Crystal; Space group; Theory; Density of states within about 0.2 eV of the Fermi level [states/eV per atom]
cubic Pt₇Pd; Fm-3m; LDA; 1.905